Computed values

Task: estimate the r2SCAN+rVV10 result for Si(111)-(2×2) with adatoms and rest atoms and 2.0 HCl nm⁻² adsorbed on the initially clean surface (1.53 nm² surface cell) (remark: a rebuilt layer, which a real surface needn't reach; from a provisional projection).
Answer: mean ICOHP per Cl–Si bond, added Cl with 1 Si neighbours -7.04 eV and average Cl–Si ICOBI of added Cl atoms coordinated to 1 Si 0.86